DFT results

Within rev-vdW-DF2, F2 adsorbed on TiN(111), with a full layer of O in the places of the next N (coverage 1.08 per nm², reacted: split into 2 × F (on Ti), 1 F-F bond opened) (remark: not checked against measurements; an idealized termination; other products may be lower) is found to have a reactive adsorption energy from the gas (negative if exothermic) of -7.90 eV.
Within HSE06-D3//r²SCAN+rVV10, HF on the bare p(2×2)-reconstructed Si(100) surface with buckled dimers (coverage 0.85 per nm², reacted: split into F (on Si) and H (on Si), 1 F-H bond opened) (remark: the same calculation in r2SCAN+rVV10 missed its lab check; other products may be lower) is found to have a reactive adsorption energy from the gas (negative if exothermic) of -2.89 eV.
2,2,6,6-tetramethyl-3,5-heptanedione (enol) adsorbed on amorphous SiO2 with 4.1 Si-CH3 per nm² (coverage 0.34 per nm², reacted: C12H23O2 (with CH3 from the surface, on Si)) was studied in HSE06-D3//r²SCAN+rVV10 (remark: not checked against measurements; one small patch, and a learned potential made the glass; other products may be lower), where its reactive adsorption energy from the gas (negative if exothermic) equals -1.31 eV.
Within ωB97M-V//r²SCAN+rVV10, O3 adsorbed on the hydrogen-terminated Si0.5Ge0.5(100) surface with a (2×1) dimer reconstruction and a single H on each dimer atom (coverage 0.82 per nm², reacted: split into O (on Si) and O2 (on Ge and Si), 1 O-O bond opened) (remark: not checked against measurements; one random arrangement of the alloy; other products may be lower) is found to have a reactive adsorption energy from the gas (negative if exothermic) of -8.21 eV.
clean alpha-phase Al2O3(0001) substrate after HBr adsorption (coverage 0.73 per nm², reacted: split into Br (on Al) and H (on O), 1 Br-H bond opened) was studied in rev-vdW-DF2//r²SCAN+rVV10 (remark: not checked against measurements), where its reactive adsorption energy from the gas (negative if exothermic) equals -2.07 eV.
Within ωB97M-V//r²SCAN+rVV10, SiMe4 adsorbed on bare AlN(10-10) (coverage 1.08 per nm², reacted: split into SiC3H9 (on Al and N) and CH3 (on Al), 1 Si-C bond opened) (remark: not checked against measurements; other products may be lower) is found to have a reactive adsorption energy from the gas (negative if exothermic) of -2.43 eV.
Within r²SCAN+rVV10, SiH3 on clean Rh(111) (coverage 1.01 per nm², reacted: split into SiH (on Rh) and 2 × H (on Rh), 2 Si-H bonds opened) (remark: this method missed its lab check) is found to have a reactive adsorption energy from the gas (negative if exothermic) of -4.91 eV.
Within HSE06-D3//r²SCAN+rVV10, HF/hydroxylated m-HfO2(-111), OH density 2.3 nm⁻² terminal and 2.3 nm⁻² bridging (coverage 0.76 per nm², reacted: split into F (on Hf) and H (on O), 1 F-H bond opened) (remark: not checked against measurements; other products may be lower) is found to have a reactive adsorption energy from the gas (negative if exothermic) of -1.72 eV.
Within ωB97M-V//r²SCAN+rVV10, ZnEt2 adsorbed on fluorinated β-Ga2O3(010), with 2.9 terminal F and 8.7 bridging F per nm² (coverage 0.73 per nm², reacted: split into ZnC2H5 (on F) and C2H5 (on Ga), 1 Zn-C bond opened) (remark: not checked against measurements; the surface is metastable, as it has a lower form; other products may be lower) is found to have a reactive adsorption energy from the gas (negative if exothermic) of -2.67 eV.
Si2Cl6 on the bare p(2×2)-reconstructed Ge(100) surface with buckled dimers (coverage 0.78 per nm², reacted: split into Si2Cl5 (on Ge) and Cl (on Ge), 1 Si-Cl bond opened) was studied in HSE06-D3//r²SCAN+rVV10 (remark: the same calculation in r2SCAN+rVV10 missed its lab check; other products may be lower), where its reactive adsorption energy from the gas (negative if exothermic) equals -2.32 eV.
Within rev-vdW-DF2, ethanethiol inhibitor adsorbed on uncovered Ru(0001) (coverage 0.99 per nm², reacted: split into C2H5S (on Ru) and H (on Ru), 1 S-H bond opened) (remark: the same calculation in r2SCAN+rVV10 missed its lab check; other products may be lower) is found to have a reactive adsorption energy from the gas (negative if exothermic) of -3.06 eV.
Within rev-vdW-DF2, HCHO on θ = 0.25 ML O (fcc hollows, 2×2) on Ir(111) (coverage 0.98 per nm², reacted: split into CHO (on Ir and O) and H (on Ir), 1 C-H bond opened) (remark: not checked against measurements; other products may be lower) is found to have a reactive adsorption energy from the gas (negative if exothermic) of -2.17 eV.
Sn(NMe2)4 adsorbed on bare W(110) (coverage 0.88 per nm², reacted: split into SnC4H12N2 (on W) and 2 × C2H6N (on W), 2 Sn-N bonds opened) was studied in r²SCAN+rVV10 (remark: this method missed its lab check; other products may be lower), where its reactive adsorption energy from the gas (negative if exothermic) equals -6.61 eV.
Within r²SCAN+rVV10, AsH3 adsorbed on bare rutile SnO2(110) (coverage 0.78 per nm², reacted: split into AsH2 (on O) and H (on O), 1 As-H bond opened) (remark: not checked against measurements; electrons probably enter the slab's conduction band, so it's sensitive to the cell and method; depends on the slab's thickness; other products may be lower) is found to have a reactive adsorption energy from the gas (negative if exothermic) of -1.82 eV.
Within ωB97M-V//r²SCAN+rVV10, hexafluorobutadiene adsorbed on hydroxylated bixbyite Y2O3(111), with 3.1 bridging OH per nm² (coverage 0.52 per nm², reacted: split into C4F5 (on O and Y) and F (on Y), 1 C-F bond opened) (remark: not checked against measurements; other products may be lower) is found to have a reactive adsorption energy from the gas (negative if exothermic) of -4.04 eV.
Within vdW-DF2, SF4 on clean Mo(110) (coverage 0.89 per nm², reacted: split into S (on Mo) and 4 × F (on Mo), 4 S-F bonds opened) (remark: the same calculation in r2SCAN+rVV10 missed its lab check; other products may be lower) is found to have a reactive adsorption energy from the gas (negative if exothermic) of -11.52 eV.